First-principles data

According to DFT (r2SCAN), Cd2HgSe2S in P3m1, No. 156 has a volume of 28 Å³/atom.
According to DFT (PBEsol), FeNiHf2O6 in R3, No. 146 has a volume of 11 Å³/atom.